DFT results

HLE17 run on In5AuSc in P4/mmm, -3% axial strain in the [001] direction finished: computed band-gap energy = 0.0 eV
PET-MAD-S 1.6 (machine-learned potential) run on AlAuV2 in I4/mmm finished: bulk modulus B = 168 GPa
DFT-r2SCAN run on Zr2NaCl6 in P-31m finished: volume = 25 Å3/atom
rev-vdW-DF2 run on SnHf2S5Se in P3m1, biaxial ε∥ = -3%, (0001) plane finished: strain energy = 21.96 meV per atom, mean in-plane stress σ∥ (positive = tensile) = -5.269 GPa